First-principles data

At the MS-PBEl level, rhombohedral Pb$_2$Sn$_2$S$_3$Se (R3m) shows a formation energy of -0.4 eV/atom.

According to LDA, Mg3AlB8 (P6/mmm) has a formation energy of -0.2 eV/atom.